Compound & Space group & Case & Functional & Remark & Result \\
\hline
monoclinic hafnium(IV) oxide & P2$_1$/c, no. 14 & Ti$_{i}$, total spin moment of 0 μB in the +4 charge state and 1 μB in the +3 charge state & HSE06 & such values missed their lab check & reorganisation energy λ for q = +4, starting at the q = +3 equilibrium geometry 1.39 eV; S (q = +4, from the q = +3 geometry) 39; energy of the effective phonon mode at charge +4, 1D configuration coordinate for the +4/+3 transition 31 meV; reorganisation energy λ for q = +3, starting at the q = +4 equilibrium geometry 1.29 eV; S (q = +3, from the q = +4 geometry) 46; energy of the effective phonon mode at charge +3, 1D configuration coordinate for the +4/+3 transition 24 meV \\
4H-carborundum & P6$_3$mc, no. 186 & As$_{Si}$–Va$_{C}$, hk configuration, Si(h) and C(k) sites, total magnetic moment 1 μ_B for q = 0 and 0 μ_B for q = -1 & HISS & such values missed their lab check & reorganisation energy λ for q = 0, starting at the q = -1 equilibrium geometry 0.64 eV; S (q = 0, from the q = -1 geometry) 19; energy of the effective phonon mode at charge 0, 1D configuration coordinate for the 0/-1 transition 31 meV; reorganisation energy λ for q = -1, starting at the q = 0 equilibrium geometry 0.61 eV; S (q = -1, from the q = 0 geometry) 14; energy of the effective phonon mode at charge -1, 1D configuration coordinate for the 0/-1 transition 38 meV \\
beta-trisilicon tetranitride & - & N$_{i}$, spin-polarized, total moment 1 μB at charge state -2 and 0 μB at charge state -3, not the lowest-energy structure but a metastable one at charge state -3 & HSE06 & one charge is never the lowest (negative U); such values missed their lab check & reorganisation energy λ for q = -2, starting at the q = -3 equilibrium geometry 1.27 eV; S (q = -2, from the q = -3 geometry) 19; energy of the effective phonon mode at charge -2, 1D configuration coordinate for the -2/-3 transition 61 meV; reorganisation energy λ for q = -3, starting at the q = -2 equilibrium geometry 1.40 eV; S (q = -3, from the q = -2 geometry) 20; energy of the effective phonon mode at charge -3, 1D configuration coordinate for the -2/-3 transition 63 meV \\
diamond cubic elemental silicon & - & As$_{i}$, total spin moment of 0 μB in the +3 charge state and 1 μB in the +2 charge state & HISS & the same atoms are lower as another defect; it has rearranged away from the named sites; one charge is never the lowest (negative U); such values missed their lab check & reorganisation energy λ for q = +3, starting at the q = +2 equilibrium geometry 1.11 eV; reorganisation energy λ for q = +2, starting at the q = +3 equilibrium geometry 0.12 eV \\
low quartz (silicon(IV) oxide) & - & O$_{i}$, spin-polarized, total moment 1 μB at charge state -1 and 0 μB at charge state -2, not the lowest-energy structure but a metastable one at charge state -2 & r2SCAN & such values missed their lab check & reorganisation energy λ for q = -1, starting at the q = -2 equilibrium geometry 1.67 eV; S (q = -1, from the q = -2 geometry) 51; energy of the effective phonon mode at charge -1, 1D configuration coordinate for the -1/-2 transition 28 meV; reorganisation energy λ for q = -2, starting at the q = -1 equilibrium geometry 2.11 eV; S (q = -2, from the q = -1 geometry) 53; energy of the effective phonon mode at charge -2, 1D configuration coordinate for the -1/-2 transition 36 meV \\
wurtzite GaN & P63mc & B on Ga's site, net spin 1 μB at charge +1 and 0 μB at charge 0 & HISS & from an extrapolated curve; such values missed their lab check & reorganisation energy λ for q = +1, starting at the q = 0 equilibrium geometry 1.90 eV; S (q = +1, from the q = 0 geometry) 46 \\
indium gallium zinc oxide & P2/m, no. 10 & P$_{O}$, cation-ordered structure, O site coordinated by 3 In + 1 Zn (mean distance 2.12 Å), total magnetic moment 1 μB for q = +4 and 0 μB for q = +3 & r2SCAN & it has rearranged away from the named sites; one charge is never the lowest (negative U); an unsure charge correction; from an extrapolated curve; such values missed their lab check & reorganisation energy λ for q = +3, starting at the q = +4 equilibrium geometry 0.95 eV \\